compound & symmetry & case & functional & remark & oxygen-17 quadrupole coupling constant (QCC) [MHz] & atomic spin population (Voronoi partitioning) [electrons] \\
\hline
monoclinic hafnium oxide & P2$_{1}$/c & Nb$_\text{Hf}$–Sr$_\text{Hf}$ center, charge 0, spin 1/2, about C1 symmetry, nucleus: O with 2 Hf at 2.03 to 2.09 Å, 1 O at 2.08 Å and 1 Sr at 2.37 Å, with the most spin & r2SCAN on HSE06 geometries & this charge is never the stable one & -8.08 & 0.517 \\
HZO (HfZrO$_{4}$) & Pc & N$_\text{O}$–Si$_\text{Hf}$ center, polar orthorhombic phase, Hf and Zr in alternate (001) planes, charge +2, spin 1/2, on the O site with 2 Hf and 2 Zr at a mean 2.19 Å, about C1 symmetry, nucleus: O with 1 Hf at 2.05 Å and 2 Zr at 2.05 to 2.13 Å, 2.87 Å from the atom with the most spin & r2SCAN on HSE06 geometries & - & 1.22 & 0.007 \\